Computed values

Formula, System, Method, Remark, ¹⁷O NMR quadrupolar coupling parameter C_Q [MHz]
amorphous In-Ga oxide (In:Ga = 1:5), "O atom (bonded to 3 Ga; 3.80 Å from the defect) at an O vacancy (charge 0; the missing O was bonded to 1 In and 2 Ga; nearest metals Ga at 1.6 Å, Ga at 2.1 Å, In at 2.2 Å, Ga at 3.0 Å and Ga at 3.3 Å)", HSE06 on r2SCAN geometries, such values missed their lab check; a learned potential made the glass, 5.03